Simulation summary

substitutional Cu at the Ni site of the Σ5 (310)[001] symmetric tilt grain boundary in CsCl-type NiAl, substituting for Ni 2.0 Å from the boundary plane, one solute atom per 0.78 nm² / r2SCAN meta-GGA (remark: not checked against measurements) / segregation energy from a substitutional site in bulk NiAl (negative if bound) -0.09 eV